Computed values

tetragonal YSr$_{4}$Se$_{5}$ in I4/m, neutral strontium vacancy defect, 30-atom cell, from the pure elements; HSE06 (remark: doubtful: it includes the strain energy of another functional's geometry); formation energy: 1.45 eV
Ac$_{2}$SiBr$_{2}$, neutral silicon-on-bromine antisite defect in a sheet, 35-atom cell, from the pure elements; r2SCAN+D4 (remark: doubtful: it includes the strain energy of another functional's geometry); formation energy: 4.28 eV
triclinic ordered GaP$_{0.5}$As$_{0.5}$ in P1, substitutional tin on the gallium site (site 3 of 4), under +2% of biaxial strain in the (010) plane ({110} on the underlying cubic axes), 1 in 16; HSE06 (remark: doubtful: it includes the strain energy of another functional's geometry); substitution energy: 2.04 eV
cubic Ta(311) in Im$\bar{3}$m, 6.4 Å film; HSE06; density of states within about 0.2 eV of the Fermi level: 0.796 states/eV per atom
Cu2MoSe4 in P-42m, sheet, 2 layers; optPBE-vdW; ionization energy: 5.40 eV
tetragonal CrTi$_{2}$Zr$_{2}$N$_{5}$ in I4/mmm; MACE-MPA-0 (machine-learned potential); lowest optical phonon at the zone centre (negative if imaginary): 93.60 cm⁻¹
hexagonal GaRhMg$_{2}$ in P6$_{3}$/mmc, substitutional silicon on the gallium site, 1 in 8; optB88-vdW; density of states within about 0.4 eV of the Fermi level: 0.480 states/eV per atom
tetragonal NiPd$_{2}$VGe$_{2}$(001) in P$\bar{4}$m2, 13.3 Å film; PBEsol; theoretical band gap: 0.00 eV
monoclinic AlNb$_{5}$ in C2/m, substitutional gallium on the aluminum site, 1 in 4; PBEsol; substitution energy: -0.18 eV
V2O3 in R-3, (11-20) surface, 9.5 Å film; PBEsol; surface energy: 1.18 J/m²
rock-salt ScAs(001) in Fm$\bar{3}$m, 8.1 Å film; r2SCAN+SOC; density of states within about 0.2 eV of the Fermi level: 0.089 states/eV per atom
PtSTe in Pm, Bi substituting for Te (site 1 of 4), 1 in 8; r2SCAN+D3(BJ); substitution energy: 0.04 eV
ScHf5C6 in C2/m; r2SCAN; lattice constant a: 5.688 Å; lattice constant b: 9.846 Å; lattice constant c: 5.687 Å
CaMgSbI in R-3m, sheet, 1 layer; HSE12+SOC; theoretical smallest direct gap: 2.792 eV; hole mass (harmonic mean over directions): 0.256 m_e
tetragonal PdSc$_{2}$Mg$_{2}$(110) in I4/mmm, 9.2 Å film; r2SCAN; surface energy: 1.07 J/m²
cubic Au$_{3}$V in Pm$\bar{3}$m; r2SCAN; theoretical band gap: 0.00 eV
matlockite-type GdOCl(100), 7.8 Å film; HSE03; ionization energy: 6.67 eV
hexagonal AlY$_{6}$Sb$_{2}$ in P$\bar{6}$2m; PET-OMAD-S (machine-learned potential); elastic constant C44: 42.50 GPa; Poisson's ratio (Hill average): 0.281; longitudinal speed of sound in a polycrystal: 4.152 km/s; transverse speed of sound in a polycrystal: 2.293 km/s; elastic Debye temperature: 252.9 K
tetragonal Al$_{2}$CuCo$_{2}$ in I4/mmm; MACE-MPA-0 (machine-learned potential) (remark: doubtful: it relaxed to a cell whose proportions differ from the given one's by over 8%); lowest optical phonon at the zone centre (negative if imaginary): 132.5 cm⁻¹
tetragonal ordered Hf$_{0.5}$Zr$_{2.5}$In$_{2}$(110) in P4/mmm, 8.8 Å film; r2SCAN; work function: 3.93 eV
hexagonal ZnPtSr(10$\bar{1}$0) in P$\bar{6}$2m, 6.3 Å film; r2SCAN+SOC; density of states within about 0.2 eV of the Fermi level: 0.335 states/eV per atom
Ag2GaS3 in Cc, (010) surface, 12.0 Å film; r2SCAN+D4; surface energy: 0.61 J/m²
trigonal Ti$_{2}$S$_{3}$ in P$\bar{3}$1c, neutral native titanium interstitial, 40-atom cell, Ti-rich; PET-MAD-S 1.6 (machine-learned potential); formation energy: -1.52 eV
1T-PtTe$_{2}$, substitutional tantalum on the platinum site, 1 in 9; PBEsol; lattice constant a: 4.001 Å; lattice constant c: 5.379 Å; mean distance from the doped site to its 6 nearest neighbours: 2.771 Å; change in volume per atom: 1.728 %